We ran HSE06 on N_O in rutile SnO2 (charge 0, spin 1/2, about C2v symmetry, nucleus: Sn with 5 O at 2.05 to 2.08 Å and 1 N at 2.11 Å, 2.11 Å from the atom with the most spin, mean of 2 alike) (remark: the isotropic part lacks core polarization) and found that its A(¹¹⁹Sn) principal value (smallest in magnitude) is 339 MHz, its A(¹¹⁹Sn) principal value (middle in magnitude) is 340 MHz and its A(¹¹⁹Sn) principal value (largest in magnitude) is 370 MHz.